Calculated properties

Task: estimate the HSE06 result for Cl occupying the oxygen site in amorphous 1:3:6 In-Ga-Zn oxide (at an O site originally bonded to Ga at 1.82 Å, Ga at 1.83 Å, Zn at 1.98 Å, Fermi level at the conduction band minimum, against ½Cl2 and ½O2) (remark: a learned potential made the glass; not checked against measurements; one site in one model; the ion has left its site, so it's more like an interstitial near a neutral vacancy).
Answer: formation energy in charge state -1 2.91 eV

Task: estimate the rev-vdW-DF2 result for N(CH3)2 on Mo(111) (remark: this method missed its lab check).
Answer: E_form (ref. CH4(g), NH3(g), H2(g)) 0.52 eV

Q: What does RPBE//rev-vdW-DF2 give for cyclo[CH2CH2CH2CHCH2CH2CHCH](ads) on Ru(0001) (remark: the same calculation in rev-vdW-DF2 missed its lab check)?
A: The E_form using CH4 gas and H2 gas as references is 8.88 eV.

Q: What does RPBE//rev-vdW-DF2 give for CH3CHCH on Co(0001) (remark: the same calculation in rev-vdW-DF2 missed its lab check)?
A: The E_form using CH4 gas and H2 gas as references is 3.40 eV.

Q: What does r²SCAN+rVV10//rev-vdW-DF2 give for AlHI adsorbed on the Al-terminated Al3Ti(110) surface (remark: the same calculation in rev-vdW-DF2 missed its lab check)?
A: The formation energy with respect to solid Al and gas-phase HI is -2.03 eV.

Q: What does rev-vdW-DF2 give for PF2O on Rh(111) (remark: this method missed its lab check)?
A: The reaction energy of formation from gaseous H2O, PH3, HF and H2 is -2.93 eV.

Task: estimate the DD-PBE0 result for a substitutional fluorine impurity (F_O) in an amorphous oxide of In and Ga in the atomic ratio 1:2 (at an O site originally bonded to Ga at 1.85 Å, In at 2.12 Å, In at 2.19 Å, Ga at 2.21 Å, Fermi level at the conduction band minimum, against ½F2 and ½O2) (remark: a learned potential made the glass; not checked against measurements; one site in one model; the ion has left its site, so it's more like an interstitial near a neutral vacancy).
Answer: formation energy in charge state -1 0.49 eV

Q: What does HISS give for interstitial F in amorphous InGaZnO4 (cooled at 3 K/ps) (at a site where it rests at charge -1 as a fluoride ion, with F bonded to In at 2.15 Å, In at 2.24 Å, In at 2.29 Å, Fermi level at the conduction band minimum, against ½F2) (remark: a learned potential made the glass; not checked against measurements; one site in one model)?
A: The formation energy in charge state -1 is -3.71 eV.

Task: estimate the HSE06 result for O interstitial in amorphous In-Ga-Zn-O (In:Ga:Zn = 3:2:1) (at a site where it rests at charge 0 as a peroxide ion, with O bonded to In at 2.13 Å, In at 2.27 Å, and O bonded to In at 2.23 Å, In at 2.25 Å, In at 2.34 Å, Fermi level at the conduction band minimum, against ½O2) (remark: a learned potential made the glass; not checked against measurements, and a related check on crystals missed; one site in one model).
Answer: formation energy in charge state 0 1.15 eV and formation energy in charge state -2 -0.85 eV

Q: What does DD-PBE0 give for N occupying the oxygen site in amorphous 1:3:2 In-Ga-Zn oxide (at an O site originally bonded to Ga at 1.79 Å, Zn at 1.94 Å, Zn at 2.10 Å, In at 2.41 Å, Fermi level at the conduction band minimum, against ½N2 and ½O2) (remark: a learned potential made the glass; not checked against measurements, and a related check on crystals missed; a single hole may be bound too weakly; one site in one model)?
A: The formation energy in charge state 0 is 4.95 eV.

Q: What does rev-vdW-DF2 give for SiH2Cl adsorbed on the Si-terminated Mo3Si(110) surface (remark: this method missed its lab check)?
A: The E_form (ref. SiH4(g), HCl(g), H2(g)) is -1.98 eV.

Task: estimate the r²SCAN+rVV10//rev-vdW-DF2 result for Me-amd adsorbed on Al/Ni-terminated NiAl(110) precovered with 5.3 Al(CH3) per nm² (0.94 nm² cell, Me-amd: N,N'-dimethylacetamidinate) (remark: the same calculation in rev-vdW-DF2 missed its lab check on clean surfaces; an adsorbed state may be short-lived).
Answer: E_form (ref. CH4(g), NH3(g), H2(g)) 4.66 eV and adsorption energy difference from the bare surface (positive if weaker) 0.95 eV

Q: What does r²SCAN+rVV10//rev-vdW-DF2 give for CCCCC adsorbed on Ir(111) (remark: the same calculation in rev-vdW-DF2 missed its lab check)?
A: The E_form using CH4 gas and H2 gas as references is 9.63 eV.

Q: What does HSE06 (relaxed in HSE06) give for interstitial O in amorphous In-Ga-Zn oxide (In:Ga:Zn = 2:3:1) (at a site where it rests at charge 0 as a peroxide ion, with O bonded to Ga at 1.97 Å, In at 2.33 Å, In at 2.58 Å, and O bonded to In at 2.29 Å, In at 2.43 Å, Fermi level at the conduction band minimum, against ½O2) (remark: a learned potential made the glass; not checked against measurements, and a related check on crystals missed; one site in one model)?
A: The formation energy in charge state 0 is 0.99 eV, the formation energy in charge state -1 is 0.02 eV and the formation energy in charge state -2 is -1.55 eV.

Task: estimate the rev-vdW-DF2 result for cyclo[CH2CHCHCHCHCH] adsorbed on Si-terminated TiSi(210) (axes b < c < a) (remark: this method missed its lab check).
Answer: E_form using CH4 gas and H2 gas as references 5.89 eV

Q: What does rev-vdW-DF2 give for RuO adsorbed on the Al-terminated RuAl(100) surface pre-covered by 20.5 O nm⁻² (1.07 nm² cell) (remark: this method missed its lab check on clean surfaces; the surface itself rearranges; the layer rearranges into a higher form than its reference, and a lower one may exist; the layer has a lower arrangement that the search missed; may include a further rebuilding of the surface)?
A: The formation energy, ΔE_form, using solid Ru, H2O gas and H2 gas as references is 1.67 eV and the adsorption energy difference from the bare surface (positive if weaker) is 0.81 eV.

Q: What does HSE06 give for an N vacancy near the interface of a Si3N4 layer on the polar faces of GaN (3.3 Å into the GaN from interface 2, the N face, (000-1), of GaN against Si3N4, at a site bonded to 4 Ga, Fermi level at the VBM of GaN, against N2 molecules) (remark: one site in one model; not checked against measurements)?
A: The defect formation energy in charge state +3 is -0.56 eV, the defect formation energy in charge state +2 is 0.12 eV, the defect formation energy in charge state +1 is 0.75 eV, the defect formation energy in charge state 0 is 3.66 eV and the defect formation energy in charge state -1 is 6.64 eV.

Q: What does r²SCAN give for Vac(W)^{×} in W2C (ditungsten carbide) (P-31m) (remark: not checked against measurements)?
A: The formation energy referenced to bulk W is 1.42 eV.

Task: estimate the HSE06 result for interstitial H near the interface of Al2O3 on As-terminated In0.5Ga0.5As(001) (9.2 Å into the In0.5Ga0.5As from interface 1, the upper As-terminated (001) face of In0.5Ga0.5As against Al2O3, bonded to 1 As + 1 In at charge +1, bonded to 1 Ga at charge -1, Fermi level at the VBM of In0.5Ga0.5As, against H2 molecules) (remark: one site in one model; its depth differs with its charge; not checked against measurements).
Answer: defect formation energy in charge state -1 2.19 eV

Task: estimate the optB88-vdW//rev-vdW-DF2 result for CH2 adsorbed on Si-terminated CoSi2(111) (remark: the same calculation in rev-vdW-DF2 missed its lab check).
Answer: E_form using CH4 gas and H2 gas as references 0.80 eV

Task: estimate the r²SCAN result for Va(N)^{×} in VN (vanadium nitride) (P-6m2) (rich limits set by the pure elements or spontaneous vacancies, ignoring other compounds) (remark: not checked against measurements).
Answer: V-rich formation energy 1.16 eV and N-rich formation energy 3.87 eV

Q: What does optB88-vdW//rev-vdW-DF2 give for W(CH3) adsorbed on W(110) (remark: the same calculation in rev-vdW-DF2 missed its lab check)?
A: The formation energy, ΔE_form, using solid W, CH4 gas and H2 gas as references is 1.31 eV.

Task: estimate the r²SCAN+rVV10//rev-vdW-DF2 result for ZrCp adsorbed on Si-terminated ZrSi2(021) (axes c < a < b) (remark: the same calculation in rev-vdW-DF2 missed its lab check).
Answer: formation energy, ΔE_form, using solid Zr, CH4 gas and H2 gas as references 3.21 eV

Task: estimate the HSE06 result for H_i defect in amorphous Ga-Zn oxide, cation ratio Ga:Zn = 1:1 (mean over sites, Fermi level at the conduction band minimum, against ½H2) (remark: a learned potential made the glass; not checked against measurements).
Answer: formation energy in charge state +1 -0.09 eV and defect formation energy for q = -1, with only the hydride counted at q = -1 0.58 eV

Task: estimate the r²SCAN+rVV10//rev-vdW-DF2 result for cyclic CH(SiI2)CHCHCHCH adsorbed on Si-terminated TaSi2(10-12) (remark: the same calculation in rev-vdW-DF2 missed its lab check; some starts fell apart, so it may be short-lived).
Answer: reaction energy of formation from gaseous HI, SiH4, CH4 and H2 3.01 eV

Q: What does r²SCAN give for O_i defect in amorphous In-Zn oxide, cation ratio In:Zn = 1:2 (at a site where it rests at charge 0 as a peroxide ion, with O bonded to Zn at 1.99 Å, In at 2.13 Å, Zn at 2.45 Å, and O bonded to Zn at 2.08 Å, In at 2.30 Å, In at 2.31 Å, Fermi level at the conduction band minimum, against ½O2) (remark: a learned potential made the glass; not checked against measurements, and a related check on crystals missed; one site in one model)?
A: The formation energy in charge state 0 is 0.67 eV.

Q: What does HSE06 give for N occupying the oxygen site in amorphous 3:1:1 In-Ga-Zn oxide (at an O site originally bonded to Ga at 1.87 Å, In at 2.18 Å, In at 2.25 Å, In at 2.30 Å, Fermi level at the conduction band minimum, against ½N2 and ½O2) (remark: a learned potential made the glass; not checked against measurements, and a related check on crystals missed; a single hole may be bound too weakly; one site in one model)?
A: The formation energy in charge state 0 is 5.01 eV.